First-principles data

- aqueous-phase reaction in which the ClO⁻ anion oxidizes the Si-H bond of a Si(SiH3)(OH)2-H cluster used to model silicon, 3 more waters included explicitly, 1 mol dm⁻³ etchant, oxidation proceeds stepwise: PBE0-D3(BJ)/SMD//B3LYP-D4 (remark: this method missed its lab check; the change with temperature is unreliable; only the oxidant's O transfer was searched, and its Cl transfer may be much faster) log10(k_Eyring/s⁻¹) per bond at 80 °C with 1 mol/L etchant 3.2
- germanium at the coincidence-lattice interface of copper (111) with the oxygen-terminated (0001) face of α-quartz SiO2, 0.66 nm² of interface per solute atom, surface cell ratio 4:1, relative rotation 0°, residual SiO2 strain 2.8% / 2.8%: DFT-r2SCAN (remark: not checked against measurements; an idealized interface, with no sites tried inside the SiO2) ΔE_seg for the most stable segregation site, bulk Cu substitutional reference (negative = attractive) -0.30 eV
- InGaZnO4 (R3m) with Sc on 11.1% of the In sites (1.4×10²¹ cm⁻³), crystal with Ga and Zn in separate layers, periodic array of neutral dopants, at the undoped r2SCAN lattice, no spin-orbit coupling: DFT-r2SCAN (remark: not checked against measurements) impurity scattering potential for electrons (rms matrix element times cell volume) at q = 0.73 Å⁻¹ and 1.51 eV from the conduction band edge 41 eV Å³
- amorphous indium gallium zinc oxide with an atomic ratio of In:Ga:Zn = 10:1:1, O atom (bonded to 4 In; 3.40 Å from the defect) at interstitial H (charge -1; as H on metal; nearest metals In at 1.8 Å, In at 2.8 Å, Zn at 2.9 Å, Ga at 3.2 Å and In at 3.2 Å): DFT-r2SCAN (remark: not checked against measurements; a learned potential made the glass; usually not the lowest form at this charge; includes a lasting rearrangement of the glass; without the cell's charged background, about 0.2 eV higher per unit of positive charge; with the core hole its sign may differ) O 1s BE shift (initial state only) vs. mean O BE of the defect-free film 0.35 eV, initial-state oxygen 1s core-electron binding energy minus that of the same atom without the defect 0.57 eV